compound; system; method; remark; result
clean monoclinic HfO2(-111); ordered monolayer of the thiol C10H5F17S (R-SH → RS* + H*, R = 1H,1H,2H,2H-perfluorodecyl, H* on a surface anion), 1-molecule cell, 2.29 molecules/nm²; optB88-vdW on rev-vdW-DF2 geometries; "this kind of calculation missed its lab check; such changes were mostly too negative"; coating-induced work function change Δφ from the vacuum level shift under flat-band conditions -0.39 eV
bare rutile TiO2(110); ordered monolayer of the thiol C12H26S (R-SH → RS* + H*, R = dodecyl, H* on a surface anion), 3.49 molecules per nm², 2 per cell; optB88-vdW on rev-vdW-DF2 geometries; "this kind of calculation missed its lab check; sensitive to the slab's thickness; such changes were mostly too negative; protons moved, so the layer isn't quite the equation's product"; coating-induced work function change Δφ from the vacuum level shift under flat-band conditions -1.20 eV
pristine (110) facet of Mo; ordered monolayer of the phosphonic acid C4H11O3P (R-PO(OH)2 → RPO3* + H2, R = butyl), 1-molecule cell, 3.58 molecules/nm²; optB88-vdW on rev-vdW-DF2 geometries; "this kind of calculation missed its lab check; such changes were mostly too negative; noisy by about 0.05 eV"; work-function modification Δϕ due to the coating -1.83 eV
pristine (0001) facet of Ru; ordered monolayer of the sulfonic acid C18H38O3S (R-SO3H → RSO3* + ½ H2, R = octadecyl), 1-molecule cell, 3.97 molecules/nm²; rev-vdW-DF2; "this kind of calculation missed its lab check; such changes were mostly too negative"; work-function modification Δϕ due to the coating -2.90 eV
pristine (111) facet of Cu; ordered monolayer of the sulfonic acid C4H10O3S (R-SO3H → RSO3* + ½ H2, R = butyl), 1-molecule cell, 4.55 molecules/nm²; rev-vdW-DF2; "this kind of calculation missed its lab check; such changes were mostly too negative"; work-function modification Δϕ due to the coating -0.17 eV
surface-hydroxylated alpha-Al2O3(0001) with bridged OH groups at an areal density of 15.3 nm⁻²; ordered monolayer of the silanetriol C11H26O3Si (O-H* + R-Si(OH)3 → O-Si(OH)2R* + H2O, R = undecyl), 1-molecule cell, 5.11 molecules/nm²; BEEF-vdW on rev-vdW-DF2 geometries; "this kind of calculation missed its lab check; such changes were mostly too negative; the silanes aren't cross-linked"; coating-induced work function change Δφ from the vacuum level shift under flat-band conditions 0.97 eV
clean monoclinic WO3(001); ordered monolayer of the thiol C12H26S (R-SH → RS* + H*, R = dodecyl, H* on a surface anion), 1-molecule cell, 1.84 molecules/nm²; BEEF-vdW on rev-vdW-DF2 geometries; "this kind of calculation missed its lab check; such changes were mostly too negative; protons moved, so the layer isn't quite the equation's product"; coating-induced work function change Δφ from the vacuum level shift under flat-band conditions -1.18 eV
bare W(110); ordered monolayer of the phosphonic acid C10H6F17O3P (R-PO(OH)2 → RPO3H* + ½ H2, R = 1H,1H,2H,2H-perfluorodecyl), 3.54 molecules per nm², 1 per cell; optB88-vdW on rev-vdW-DF2 geometries; "this kind of calculation missed its lab check; such changes were mostly too negative; noisy by about 0.05 eV"; work-function modification Δϕ due to the coating -0.11 eV
clean TiN(100) surface; ordered monolayer of the carboxylic acid C13H26O2 (R-COOH → RCOO* + ½ H2, R = dodecyl), 2-molecule cell, 4.48 molecules/nm²; rev-vdW-DF2; "this kind of calculation missed its lab check; such changes were mostly too negative"; work-function modification Δϕ due to the coating 0.08 eV